Calculated properties

Within DFT (PBE), Hf1 O6 Pb2 Ti1 (space group #123) is found to have a heat of formation of -2.43 eV atom⁻¹.
Ir1 Mo1 O5 (space group #38) was studied in r2SCAN meta-GGA, where its theoretical E_g equals 0.00 eV.
Within PET-OMat-S (machine-learned potential), C2 Si3 Sn1 (space group #156) is found to have an average volume per atom of 15.9 A^3/atom.
La1 O6 Sc2 Y1 (space group #8) (ε_[100] = +0.75%, uniaxial) was studied in DFT-LDA, where its orientationally averaged effective hole mass (harmonic average) equals 1.715 m0, its strain energy equals 0.341 meV/atom and its applied uniaxial stress (σ > 0 for tension) equals 1.128 GPa.
Al1 Ga3 O6 (space group #146) ((0001) in-plane biaxial strain of +1.5%) was studied in GFN1-xTB (tight binding), where its strain energy equals 4.224 meV/atom and its half-trace of the in-plane stress tensor (compression negative) equals 4.307 GPa.
Within DFT (PBEsol), Ge3 Hf3 N8 (space group #166) is found to have a minimum optical phonon frequency ω_min at the Γ point (imaginary modes negative) of 28.80 cm⁻¹.
Within PET-OMat-S (machine-learned potential), Nb1 O5 V1 (space group #9) is found to have a shear modulus (VRH average) of 54.48 GPa, a Young's modulus E in the Hill approximation of 138.3 GPa, an isotropic Poisson ratio (VRH) of 0.269, a longitudinal wave speed c_L in a polycrystal of 6.198 km s⁻¹, a transverse acoustic velocity v_T in polycrystalline form of 3.484 km s⁻¹ and a Debye characteristic temperature from elastic data of 506.5 K.
Hf2 Nb1 Si8 Ti5 (space group #25) ((010) in-plane biaxial strain of +2.4%) was studied in optB88-vdW, where its DOS near E_F (about ±0.4 eV) equals 0.578 states/eV per atom.
Within DFT (PBE), Nb1 O4 V1 (space group #65) ((001) in-plane biaxial strain of +1%) is found to have an average volume per atom of 11.3 A^3/atom.
TiVMnRu (space group P4mm) was studied in DFT (PBE), where its DOS near E_F (about ±0.2 eV) equals 0.301 states/eV per atom and its Fermi velocity averaged over the Fermi surface equals 4.273 10⁵ m/s.
Mo1 Nb2 Se8 W1 (space group #44) was studied in PBE+D3(BJ), where its heat of formation equals -0.72 eV atom⁻¹.
Within DFT (PBE), Ni6 Si2 Y3 (space group #229) is found to have a heat of formation of -0.66 eV atom⁻¹.